First-principles data

LAK run on TiGe₂O₆ (#5) (remark: doubtful: it includes the strain energy of another functional's geometry) finished: TiO₂–GeO₂ mixing energy (P3221 endmembers as reference) = -3.123 meV atom⁻¹